First-principles data

Crystal & Case & Theory & Remark & Result \\
\hline
clean Si(111)-2×2 with adatoms & band of the rock of BH2 bonded to Si (one mode per cell) at the reacting site after the step BH3(g) → BH2* + H* (at an adatom and the nearest rest atom (bare Si and bare Si)), in-plane cell area of 1.5 nm² & GGA-PBEsol & not checked against measurements; the product may have lower forms; rough, from few k-points & in-plane infrared intensity Ix + Iy per cell 89 km/mol \\
SiO₂(101) (α-cristobalite, 4.9 NH₂/nm²) & band of the rock of CH3 bonded to N (mixed with the rock of CH3 bonded to C; the higher in wavenumber of 2 such; 2 modes per cell) at the reacting site after the step N-H* + Hf(NEtMe)4 → N-Hf(NEtMe)3* + HNEtMe, in-plane cell area of 1.6 nm² & r2SCAN+rVV10 & not checked against measurements; one of several forms of this termination; the product may have lower forms & per-cell infrared absorption intensity for light polarized normal to the surface 2.1 km/mol \\
hydroxylated (1̄11)-oriented monoclinic HfO₂ surface with 2.3 × 10¹⁴ terminal and 2.3 × 10¹⁴ bridging OH per cm² & band of the bend of OH bonded to two Hf (the higher in wavenumber of 2 such; one mode per cell) at the reacting site after the step O-H* + SiMe2(NMe2)2 → O-SiMe2(NMe2)* + HNMe2, in-plane cell area of 1.3 nm² & r2SCAN+rVV10 & not checked against measurements; the product may have lower forms & per-cell infrared absorption intensity for light polarized normal to the surface 11 km/mol \\
(0001) surface of β-Si₃N₄ bearing 6.0 NH₂ and 6.0 NH per square nanometer & band of the antisymmetric Si-N stretch of NH bonded to two Si (one mode per cell) at the reacting site after the step N-H* + SiMe3(NMe2) → N-SiMe2(NMe2)* + CH4, in-plane cell area of 1.5 nm² & rev-vdW-DF2 & not checked against measurements; the product may have lower forms & per-cell infrared absorption intensity for light polarized normal to the surface 120 km/mol \\